First-principles data

low-density non-crystalline InGaZnO4 (mass density 5.53 g/cm³), In atom (bonded to 6 O at 2.10 to 2.61 Å), melt-quench model no. 5, without defects by HSE06 on r²SCAN geometries (remark: such values missed their lab check, which had only other elements; a learned potential made the glass; the sign means little, as η is near 1) → ¹¹⁵In quadrupole coupling C_Q (eQV_zz/h) -154 MHz